DFT results

Compound & Symmetry & Case & Functional & Remark & Near-Fermi-level density of states (DOS, window half-width ≈ 0.4 eV) [states/eV per atom] \\
\hline
Sr$_{2}$NiCuSb$_{2}$ & P-6m2 & neutral Ni monovacancy, calculated in a cell of 24 atoms & BEEF-vdW & doubtful & 0.509 \\
Ta$_{4}$WRu$_{3}$ & I4/mmm & neutral Ru monovacancy (14-fold site), calculated in a cell of 32 atoms & r2SCAN-L & - & 0.751 \\
V$_{5}$Se$_{4}$ & I4/m & Ru replacing vanadium (12-fold site), 1/15 substitution & r²SCAN & - & 0.737 \\
MoAl$_{5}$ & R-3c & Zn replacing Mo, x_Zn = 25% & GGA-PBEsol & - & 0.370 \\
B11 TiAg & - & - & HSE12s & - & 0.337 \\
SrCo$_{2}$Al$_{9}$ & P6/mmm & Pt replacing Co, 1/4 substitution & r²SCAN & - & 0.185 \\
GeSbTe$_{3}$ & - & As replacing Ge in a sheet, x_As = 14.3% & HSE06 & - & 0.420 \\
Ag$_{7}$Cu$_{2}$ & C2/m & neutral Ag monovacancy (site 4 of 4), calculated in a cell of 27 atoms & GGA-PBEsol & - & 0.265 \\
Pd$_{3}$In & Pm-3m & As replacing In, 1/8 substitution & r²SCAN & - & 0.699 \\
ThPo$_{2}$Br$_{2}$ & C2/m & Se replacing Br, 1/12 substitution & N12 & - & 0.208 \\
Ti$_{3}$Se$_{4}$ & P6$_{3}$/m & Re replacing Ti, 1/12 substitution & HSE06 & - & 0.404 \\
ordered PtS$_{0.5}$SeTe$_{0.5}$ & Cm & I replacing S (site 1 of 2), 1/6 substitution & mBEEF & - & 0.250 \\